Computed values

compound & symmetry & case & theory & result \\
\hline
InPt$_3$Rh(001) surface & Cmcm & 7.9 Å slab & HSE06 & density of states within about 0.2 eV of the Fermi level 0.547 states/eV per atom \\
WCo2Ni & I-4m2 & (100) surface, 7.1 Å film & GGA-PBEsol & density of states within about 0.2 eV of the Fermi level 1.217 states/eV per atom; spin polarisation near the Fermi level -29.56 %; largest spin moment on one atom 1.416 μB \\